Simulation summary

| compound | space group | functional | result |
|---|---|---|---|
| EuMg(CO3)2 | R-3 | r2SCAN | volume magnetization μ0M 0.71 T |
| LiEuBr4 | I4_1/a | r2SCAN+rVV10 | volume magnetization μ0M 0.42 T; spin polarisation at the Fermi level 95 % |
| EuCuSeF | P4/nmm | r2SCAN | volume magnetization μ0M 1.15 T |
| La8GaGe2 | C2/m | r2SCAN | volume magnetization μ0M 0.086 T; spin polarisation at the Fermi level 8 % |
| Ba3Ru2O9 | R-3c | r2SCAN | volume magnetization μ0M 0.23 T; spin polarisation at the Fermi level 100 % |
| Ce4Si3S12 | R3c | r2SCAN | volume magnetization μ0M 0.11 T |
| Li4Mn3Sn5O16 | Cm | r2SCAN+U | volume magnetization μ0M 0.18 T |
| La5Si3O | I4/mcm | r2SCAN | volume magnetization μ0M 0.051 T; spin polarisation at the Fermi level 48 % |
| RbSrPuCl6 | P-31c | r2SCAN+rVV10 | volume magnetization μ0M 0.19 T |
| Hf6Co5Ni | Immm | r2SCAN | volume magnetization μ0M 0.24 T; spin polarisation at the Fermi level 18 % |
| CsCrVCl6 | P312 | r2SCAN+U+rVV10 | volume magnetization μ0M 0.26 T |
| Hf5FeSn3 | P6_3/mcm | r2SCAN | volume magnetization μ0M 0.078 T; spin polarisation at the Fermi level -5 % |